AlN in F-43m, (110) surface, 10.9 Å film; RPBE; surface energy σ: 2.04 J/m²
SnSi<sub>2</sub>Ge<sub>3</sub> in P3m1, neutral Si-on-Sn antisite defect (site 1 of 2), 36-atom supercell, referenced to the pure elements; SevenNet-l3i5 (machine-learned potential); E<sub>form</sub>: -0.07 eV
InGaSSe in R3m, neutral missing In atom, 28-atom supercell, referenced to the pure elements; MACE-MPA-0 (machine-learned potential) (remark: doubtful: it includes the strain energy of another functional's geometry); E<sub>form</sub>: 1.79 eV
InGaSTe(100) in Pmn2<sub>1</sub>, film 6.1 angstroms in thickness; GGA-PBEsol; IP: 5.11 eV
GeSi<sub>13</sub> in R3m, Ga incorporated on the Si sublattice (site 5 of 13), 2.56% Ga substitution; GGA-PBE; unit cell dimension a: 3.886 Å; cell parameter along the c axis: 66.49 Å; average of the 4 shortest interatomic distances from the doping site: 2.420 Å; relative change in mean atomic volume: 0.333 %
delafossite copper indium oxide(10-10), film 4.8 angstroms in thickness; GGA-PBE; avg. NN distance r<sub>NN</sub>: 1.895 Å
LuTiO<sub>3</sub>Cl(100) in C2/m, film 4.8 angstroms in thickness; GGA-PBE; avg. NN distance r<sub>NN</sub>: 2.040 Å; film thickness t from the outermost nuclear positions: 3.170 Å; shortest interatomic distance: 1.801 Å
CsLaCdN<sub>2</sub>(100) in Cmc2<sub>1</sub>, film 7.4 angstroms in thickness; GGA-PBE; IP: 1.92 eV